{"formula": "Ta", "sg": "Im-3m", "case": "jump of one solute Ge atom into a neighboring Ta vacancy, 2.86 Å jump with fractional vector 0.5, 0.5, 0.5", "xc": "RPBE + a wind-force scattering model", "remark": "the same calculation in r2SCAN missed its lab check; its sign is often wrong in transition metals", "wind effective valence times resistivity, K, with the current parallel to the atomic jump (negative sign for a wind force along the electron flow) [μΩ-cm]": 104}
{"formula": "Nb", "sg": "Im-3m, No. 229", "case": "Mn solute–vacancy exchange jump into a neighboring Nb site, 2.86 Å jump with fractional vector 0.5, 0.5, 0.5", "xc": "RPBE + a wind-force scattering model", "remark": "the same calculation in r2SCAN missed its lab check; its sign is often wrong in transition metals", "wind effective valence times resistivity, K, with the current parallel to the atomic jump (negative sign for a wind force along the electron flow) [μΩ-cm]": 46}
{"formula": "Ru", "sg": "P6_3/mmc, No. 194", "case": "Zr solute–vacancy exchange jump into a neighboring Ru site, 2.64 Å jump with fractional vector 0.33, 0.67, 0.5", "xc": "LAK + a wind-force scattering model", "remark": "the same calculation in r2SCAN missed its lab check; its sign is often wrong in transition metals", "wind effective valence times resistivity, K, with the current parallel to the atomic jump (negative sign for a wind force along the electron flow) [μΩ-cm]": 90}
{"formula": "Au", "sg": "Fm-3m, No. 225", "case": "Pd solute–vacancy exchange jump into a neighboring Au site, 2.92 Å jump with fractional vector 0, 0.5, 0.5", "xc": "LAK + a wind-force scattering model", "remark": "the same calculation in r2SCAN missed its lab check", "wind effective valence times resistivity, K, with the current parallel to the atomic jump (negative sign for a wind force along the electron flow) [μΩ-cm]": -55}